[SCAN] In3Te2S [I4/mmm]: D(E) averaged from about 0.2 eV below to about 0.2 eV above E_F = 0.422 states/eV per atom
[GFN1-xTB (tight binding)] ordered Sn0.5Si1.5GeC [Cm], +1% uniaxial strain along [001]: D(E) averaged from about 0.2 eV below to about 0.2 eV above E_F = 0.073 states/eV per atom, total energy per atom referenced to zero strain = 0.771 meV per atom, longitudinal stress in uniaxial tension (+) or compression (−) = 1.389 GPa
[PBE] Ru3Pt [Imm2]: D(E) averaged from about 0.2 eV below to about 0.2 eV above E_F = 1.142 states/eV per atom, mean carrier speed at the Fermi energy = 3.724 10⁵ m/s
[LDA] Pb2NBr [R-3m], on the lattice of Pb2NI: D(E) averaged from about 0.2 eV below to about 0.2 eV above E_F = 0.147 states/eV per atom
[PBEsol] CrTiHfN3 [P3m1], +2% biaxial strain in the (0001) plane: D(E) averaged from about 0.2 eV below to about 0.2 eV above E_F = 0.424 states/eV per atom, spin polarization ratio near the Fermi energy = 1.85 %, max. atomic spin moment m_s = 1.741 μB
[PBE+D3(BJ)] PtTe [R-3m], +1% biaxial strain in the (0001) plane: D(E) averaged from about 0.2 eV below to about 0.2 eV above E_F = 0.491 states/eV per atom, mean carrier speed at the Fermi energy = 7.973 10⁵ m/s, total energy per atom referenced to zero strain = 2.064 meV per atom, average in-plane stress (tensile positive) = 1.532 GPa
[r²SCAN] VO2 [I41/amd], at 3 GPa: D(E) averaged from about 0.2 eV below to about 0.2 eV above E_F = 0.555 states/eV per atom, spin polarization ratio near the Fermi energy = 100 %, max. atomic spin moment m_s = 1.114 μB
[PBEsol] FeCo2Pt [C2/m]: D(E) averaged from about 0.2 eV below to about 0.2 eV above E_F = 1.235 states/eV per atom, mean carrier speed at the Fermi energy = 2.561 10⁵ m/s, spin polarization ratio near the Fermi energy = -73.88 %, max. atomic spin moment m_s = 2.703 μB
[PBEsol] MnCoPd3Cu3 [Pmm2]: D(E) averaged from about 0.2 eV below to about 0.2 eV above E_F = 1.117 states/eV per atom, spin polarization ratio near the Fermi energy = -70.23 %, max. atomic spin moment m_s = 3.892 μB
[LDA] Pt3NiTe4 [R3m]: D(E) averaged from about 0.2 eV below to about 0.2 eV above E_F = 0.497 states/eV per atom
[r²SCAN] Ti9Nb [P-6m2], -3% uniaxial strain along [0001]: D(E) averaged from about 0.2 eV below to about 0.2 eV above E_F = 1.096 states/eV per atom, total energy per atom referenced to zero strain = 9.163 meV per atom, longitudinal stress in uniaxial tension (+) or compression (−) = -4.980 GPa
[r²SCAN] B2 ZrPd: D(E) averaged from about 0.2 eV below to about 0.2 eV above E_F = 1.067 states/eV per atom, mean carrier speed at the Fermi energy = 5.166 10⁵ m/s
[PBE] BaCaVO4 [I4mm] (remark: doubtful: the k-mesh, or the interpolation on it, may be too coarse): D(E) averaged from about 0.2 eV below to about 0.2 eV above E_F = 0.363 states/eV per atom
[r²SCAN] RuCuAl2 [P4/mmm]: D(E) averaged from about 0.2 eV below to about 0.2 eV above E_F = 0.357 states/eV per atom, mean carrier speed at the Fermi energy = 6.654 10⁵ m/s
[PBEsol] CaHfAsBr [Pmm2], on the lattice of CaTiAsBr: D(E) averaged from about 0.2 eV below to about 0.2 eV above E_F = 0.605 states/eV per atom, mean carrier speed at the Fermi energy = 5.459 10⁵ m/s
[PBEsol] LaVO3 [R-3c], +3% shear strain between [11-20] and [1-100]: D(E) averaged from about 0.2 eV below to about 0.2 eV above E_F = 0.527 states/eV per atom, spin polarization ratio near the Fermi energy = 91.99 %, max. atomic spin moment m_s = 1.714 μB, total energy per atom referenced to zero strain = 1.833 meV per atom, shear component of the stress tensor = 1.953 GPa [experiment: unstrained LaVO3 (phase not stated): ordered moment = 1.31 μB (for V, 4.2 K)]